DFT results

1. yttrium aluminum indium oxide Y6Al5InO18 (Cm): GGA-PBEsol ε(0) 12.2
2. Tl6WO12 (R-3), on the lattice of Sc6WO12: GGA-PBEsol (remark: doubtful) ε(0) 27.6
3. Ga2CS (I-42d), on the lattice of Al2CS: r²SCAN ε(0) 11.6
4. BaSnTeO6 (P-6c2): r²SCAN ε(0) 8.7